Zr₃Hf [P6₃/mmc], (213̄0) surface by DFT-r2SCAN => specific surface energy 1.86 J/m^2
Al₂Sr₂O₅ [Ima2], (411) surface by DFT-r2SCAN (remark: may be polar) => specific surface energy 1.29 J/m^2
CdMgBr₄ [I4̄], (123) surface by DFT-r2SCAN => specific surface energy 0.19 J/m^2
ZnMg₄S₅ [I4̄], (120) surface by DFT-r2SCAN => specific surface energy 0.64 J/m^2
Rh₂HgS₄ [Fd3̄m], (100) surface by DFT-r2SCAN => specific surface energy 0.83 J/m^2
Ba2TiO4 [P21/c], (110) surface by r²SCAN+rVV10 => specific surface energy 0.85 J/m^2
CuAuGa2O4 [P-6m2], (10-10) surface by DFT-r2SCAN => specific surface energy 0.90 J/m^2
MgCs₄F₆ [R3̄c], (213̄1) surface by r²SCAN+rVV10 => specific surface energy 0.42 J/m^2
InZnCsSe₃ [Cmcm], (010) surface by r²SCAN+rVV10 => specific surface energy 0.33 J/m^2
FeIn3Al8Sb12 [P1], (001) surface by r²SCAN+rVV10 => specific surface energy 0.77 J/m^2
RbAg3Te2 [C2/m], (311) surface by r²SCAN+rVV10 => specific surface energy 0.44 J/m^2
Mo₂PrKO₈ [I4̄], (100) surface by DFT-r2SCAN => specific surface energy 0.82 J/m^2